{"formula": "hexagonal La₂O₃", "sg": "P3̄m1, trigonal", "case": "Cu_La defect, charge +2, spin 1, about C1 symmetry, nucleus: La with 7 O at 2.33 to 2.78 Å, 2.78 Å from the atom with the most spin, mean of 2 alike", "xc": "r2SCAN on HSE06 geometries", "remark": "a lower, rearranged state exists", "∫(ρ↑ − ρ↓) dV over the atom's Voronoi cell [electrons]": -0.005}
{"formula": "Rh(cyclo-CH₂CHCHCHCHCH)* → Rh* + cyclo-CH₂CHCHCHCHCH* on Rh(100)", "xc": "optB88-vdW//rev-vdW-DF2", "remark": "this method puts whole depositions too far uphill; a bond is so stretched that an adsorbate may be little more than its pieces", "energy change of the surface reaction, each species adsorbed on its own [eV]": -0.21}
{"formula": "dissociation of adsorbed CHCCHCHCO into adsorbed CHCCHCHC and O on Ir(100)", "xc": "rev-vdW-DF2", "TS C···O distance (bond cleavage) [Å]": 2.02, "magnitude of the imaginary vibrational wavenumber at the saddle point, slab kept rigid [cm-1]": 368, "net Bader charge of the adsorbate at the transition state [e]": -1.13, "ZPE correction to the forward barrier [eV]": -0.04}
{"formula": "In-Ga-Zn oxide (amorphous, 10:1:1 metal atomic ratio)", "case": "Zn atom (bonded to 5 O; to 4 O without the defect; 2.49 Å from the defect) at interstitial H (charge +1; as a hydroxyl; nearest metals Zn at 2.5 Å, In at 2.7 Å, In at 2.8 Å, In at 2.8 Å and In at 3.4 Å)", "xc": "DFT (r2SCAN)", "remark": "such values missed their lab check; a learned potential made the glass", "⁶⁷Zn NMR quadrupolar coupling parameter C_Q [MHz]": -15.6, "EFG asymmetry parameter η": 0.78}
{"formula": "wurtzite Al₀.₆₇Sc₀.₃₃N(0001) capacitor with short-circuited Pt(111) electrodes", "case": "8 cation planes thick, ordered alloy with zigzag chains of the rarer cation, fcc Pt strained to fit the film, abrupt single-domain model, with Nb in place of the metal of the electrode's first plane at its top interface, polarized away from the top interface, planes counted from the interface that the polarization points away from", "xc": "r2SCAN+rVV10", "remark": "not checked against measurements; an electrode reconstructed", "PDOS of cation plane 7 at the Fermi level [per eV per cation]": 0.0088, "PDOS of cation plane 8 at the Fermi level [per eV per cation]": 0.017}
{"formula": "2H-WS2 (P63/mmc) with N on 1% of the S sites (3.7×10²⁰ cm⁻³)", "case": "bulk layered crystal, periodic array of neutral dopants, at the undoped r2SCAN+rVV10 lattice, no spin-orbit coupling", "xc": "LAK on r2SCAN+rVV10 geometries", "remark": "the same calculation in HSE06 missed its lab check", "m_opt (pristine host, rigid-band model, equal hole density) [m₀]": 0.692, "unscreened plasma energy of the undoped host in the rigid-band approximation at the same hole concentration [eV]": 0.856}
{"formula": "c-In₂O₃", "case": "Si_In-Mo_In, charge +2, spin 1, on the In site with 6 O at a mean 2.19 Å and the In site with 6 O at a mean 2.19 Å, about C1 symmetry, nucleus: Mo with 6 O at 1.92 to 2.27 Å, part of the defect and with the most spin", "xc": "DD-PBE0 on HSE06 geometries", "∫(ρ↑ − ρ↓) dV over the atom's Voronoi cell [electrons]": 1.605}
{"formula": "hydroxylated monoclinic HfO2(-111), with 2.3 terminal OH and 2.3 bridging OH per nm²", "case": "C atom (in C10H24N3W; bonded to 3 H and N; one of 2 alike) of the adsorbed product of the step O-H* + W(NtBu)2(NMe2)2 → O-W(NtBu)2(NMe2)* + HNMe2, coverage 0.76 per nm²", "xc": "r2SCAN ΔSCF on r2SCAN+rVV10 geometries", "remark": "not checked against measurements; the product may have lower forms", "C 1s core-electron binding-energy shift compared with C bonded to 3 H and N in isolated gas-phase W(NtBu)2(NMe2)2 [eV]": -0.87, "initial-state part of the C 1s shift (relative to C bonded to 3 H and N in gaseous W(NtBu)2(NMe2)2) [eV]": 0.28, "final-state (screening) part of the C 1s shift (relative to C bonded to 3 H and N in gaseous W(NtBu)2(NMe2)2) [eV]": -1.15}
{"formula": "O vacancy with 2 N in place of 2 O beside it near the interface of Al2O3 on As-terminated In0.5Ga0.5As(001)", "case": "in amorphous Al₂O₃, 1.0 Å from interface 1, where the upper (001) face of In₀.₅Ga₀.₅As, terminated by As, meets Al₂O₃", "xc": "HISS", "remark": "one site in one model; includes a wider rearrangement of the stack; its depth differs with its charge; not checked against measurements", "E_pass with N₂ and O₂ molecules, EF at midgap of In₀.₅Ga₀.₅As, negative means exothermic [eV]": 6.82}
{"formula": "alpha-quartz GeO2", "sg": "P3121", "case": "Hf on Ge's site next to a vacancy of O, charge +1, spin 1/2, about C1 symmetry, nucleus: O with 2 Ge at 1.74 to 1.78 Å, 1.78 Å from the atom with the most spin", "xc": "hybrid DFT (HSE06)", "remark": "this charge is never the stable one", "atomic p spin population ρp (PAW sphere) [electrons]": 0.106}
{"formula": "TiSi", "sg": "Pnma, orthorhombic", "case": "Pt solute, rich limits from the elemental reference phases or the onset of spontaneous vacancy formation, neglecting secondary compound phases", "xc": "DFT (r2SCAN)", "remark": "not checked against measurements", "equilibrium interstitial diffusion activation energy Q in the Ti-rich limit, measured from its lowest-energy site [eV]": 5.92, "equilibrium interstitial diffusion activation energy Q in the Si-rich limit, measured from its lowest-energy site [eV]": 4.32}
{"formula": "In-Ga-Zn oxide (amorphous, 2:3:1 metal atomic ratio)", "case": "Ga atom (bonded to 4 O at 1.83 to 1.86 Å) (the 2nd highest in coupling of 3 such), pristine structure from quench run 7", "xc": "r2SCAN with semicore states", "remark": "such values missed their lab check; a learned potential made the glass", "quadrupole interaction constant C_Q of the ⁷¹Ga nucleus [MHz]": 13.2}
{"formula": "migration of the B atom deeper into Mo at its (111) surface", "case": "1.9 × 10¹⁴ B atoms/cm², migration from the most favorable site no deeper than 2.15 Å to the most favorable one 2.15–4.3 Å deep", "xc": "r2SCAN+rVV10 + harmonic transition-state theory on rescaled rev-vdW-DF2 geometries and vibrations", "remark": "not checked against measurements; a host atom moved far off its site", "base-10 logarithm of the rate constant in s⁻¹ at 200 °C": -11.5, "base-10 logarithm of the rate constant in s⁻¹ at 300 °C": -7.3, "base-10 logarithm of the rate constant in s⁻¹ at 400 °C": -4.4}
{"formula": "bare amorphous Al2O3", "case": "etch step Cl2(g) → Cl (on 1 Al) + Cl (on 1 O), with the surface's Al-O formed (Cl2 breaking its Cl-Cl bond), 1.11 nm² cell", "xc": "r2SCAN+rVV10", "remark": "not checked against measurements; one patch of a glass that a learned potential made", "E_ads of the reactant (negative if bound) [eV]": -0.70, "energy of the product state with respect to the non-interacting reactants [eV]": -0.28}
{"formula": "rutile SnO₂", "sg": "P4₂/mnm, tetragonal", "case": "Cuᵢ defect, +2 charge state with 1 unpaired spin, without phonon-carrier scattering, isotropic average", "xc": "r2SCAN + T-matrix and Boltzmann transport", "remark": "this method missed its lab check on dopants that give free carriers; the defect's scattering is probably a little low; leaves out scattering by the defect's spin or reorientation", "κL at 300 K with 1 × 10¹⁷ defects/cm³ [W/(m·K)]": 47.1, "κL at 300 K with 1 × 10¹⁸ defects/cm³ [W/(m·K)]": 46.8, "κ_lat(300 K) at a defect concentration of 1×10¹⁹ cm⁻³ [W/(m·K)]": 43.8, "κ_latt(300 K) at a defect concentration of 1×10²⁰ cm⁻³ [W/(m·K)]": 29.8, "lattice part of the thermal conductivity at 300 K with 1 × 10²¹ defects per cm³ [W/(m·K)]": 12.0}
{"formula": "vacuum-separated Hf₀.₅Zr₀.₅O₂ (1̄11) slab containing 6 cation layers and constructed from the monoclinic structure (space group P21/c)", "case": "Hf and Zr in alternate planes, with 2 H2O taken up on each face, doped with 2 La for Hf and 1 O vacancy per 44 Å² cell, dopants in the middle layers", "xc": "r2SCAN on r2SCAN+rVV10 geometries", "remark": "not checked against measurements; sensitive to the arrangement of H; its sign can depend on which middle layer the dopants took", "change in vacuum level difference upon doping (initially higher-E_vac face minus initially lower-E_vac face) [eV]": -0.32}